Computed values

[DFT-PBEsol] Pd1 Pt4 (C2/m, monoclinic), P = 8 GPa: density of states within about 0.2 eV of the Fermi level = 1.761 states/eV per atom
[DFT (r2SCAN)] Cd2 Mg6 S5 Te3 (P3m1, trigonal), (0001)-plane biaxial strain: +0.5%: mean electron effective mass = 0.29 electron masses
[HSE06+D3(BJ)] Hf1 S5 Se1 Zr1 (Pm, monoclinic): theoretical band gap = 1.8 eV
[RS-DDH] Cs2Rb2HgSb2 (R-3m), -1% biaxial strain in the (0001) plane: theoretical band gap = 1.6 eV
[DFT (r2SCAN)] Mg2 O4 Sn1 (Cmc21, orthorhombic): volume = 11 Å³ per atom
[DFT (r2SCAN)] Nb3Co2PtSi3 (P3m1): density = 7.853 g/cm³, mean distance to the nearest neighbour = 2.454 Å, lattice constant a = 3.949 Å, lattice constant c = 10.58 Å, mean distance from the Pt site to its 8 nearest neighbours = 2.562 Å
[MS-PBEl] Ta2 Ti1 W5 (Pm, monoclinic) (remark: doubtful: it includes the strain energy of another functional's geometry): formation energy = -0.1 eV per atom
[SG4] Cl1 La2 N1 O1 (P3m1, trigonal): mean electron effective mass = 0.67 electron masses